Computed values

Within GGA-PBE, Hf1 Nb1 O6 Pb2 (R3m, rhombohedral) (at 9 GPa) is found to have a density of states at the Fermi level of 0.423 states/eV per atom and an enthalpy relative to the P4/mmm structure of 5.12 meV/atom.